DFT results

Formula  Symmetry  Theory  Remark  Energy relative to the composition-weighted average of Li$_2$SbNbO$_6$ and Na$_2$SbNbO$_6$ in their R3 forms [meV atom⁻¹]
NaLi3Sb2Nb2O12  R3  PBE0  doubtful: it includes the strain energy of another functional's geometry  19.22